Calculated properties

According to SevenNet-l3i5 (machine-learned potential), HfSiO4 [I-4m2] (-1.5% biaxial strain in the (001) plane) has an E(ε) − E(0) of 4.701 meV per atom and an average of the two in-plane principal stresses (tension taken as positive) of -4.393 GPa.

At the DFT (PBEsol) level, PbSnF4 [C222_1] ((010) biaxial strain, ε = -2%) shows an E(ε) − E(0) of 4.687 meV per atom and an average of the two in-plane principal stresses (tension taken as positive) of -2.088 GPa.

At the MACE-MPA-0 (machine-learned potential) level, NiCoO2 [R-3m] (+2.25% biaxial strain in (0001), no Poisson relaxation) shows an E(ε) − E(0) of 7.479 meV per atom and an average of the two in-plane principal stresses (tension taken as positive) of 4.322 GPa.

According to DFT (PBE), Cd2HgS3 [Imm2] (-2.25% biaxial strain in (001), no Poisson relaxation) has an E(ε) − E(0) of 10.02 meV per atom and an average of the two in-plane principal stresses (tension taken as positive) of -2.819 GPa.

At the SevenNet-l3i5 (machine-learned potential) level, rock salt ZnO ((111) biaxial strain, ε = +1%) shows an E(ε) − E(0) of 1.796 meV per atom and an average of the two in-plane principal stresses (tension taken as positive) of 2.799 GPa.

At the DFT (PBE) level, Ge4Si [C2/m] (-1.6% biaxial strain in the (100) plane) shows an E(ε) − E(0) of 5.921 meV per atom and an average of the two in-plane principal stresses (tension taken as positive) of -2.583 GPa.

At the SevenNet-l3i5 (machine-learned potential) level, AuAgSn8 [C222] ((001) biaxial strain, ε = -0.75%) shows an E(ε) − E(0) of 0.502 meV per atom and an average of the two in-plane principal stresses (tension taken as positive) of -0.413 GPa.

At the DFT (PBEsol) level, Sn2Ge3Se3Te2 [R3m] (+2.4% axial strain along [010] at fixed cross-section) shows an E(ε) − E(0) of 4.101 meV per atom and a tension-positive uniaxial stress of 2.200 GPa.

At the MACE-MPA-0 (machine-learned potential) level, Nb2W3C2N3 [P-6m2] (+2% biaxial strain in (0001), no Poisson relaxation) shows an E(ε) − E(0) of 16.78 meV per atom and an average of the two in-plane principal stresses (tension taken as positive) of 11.90 GPa.

At the DFT-LDA level, GeSi5 [C2/m] (under uniaxial strain of -4.5% in the [010] direction) shows an E(ε) − E(0) of 22.44 meV per atom and a tension-positive uniaxial stress of -7.814 GPa.

According to DFT-LDA, CdZnSSe [P3m1] ((0001) biaxial strain, ε = -0.5%) has an E(ε) − E(0) of 0.510 meV per atom and an average of the two in-plane principal stresses (tension taken as positive) of -0.606 GPa.

At the SevenNet-0 (machine-learned potential) level, rock salt InTe ((001) biaxial strain, ε = +1%) shows an E(ε) − E(0) of 1.243 meV per atom and an average of the two in-plane principal stresses (tension taken as positive) of 0.634 GPa.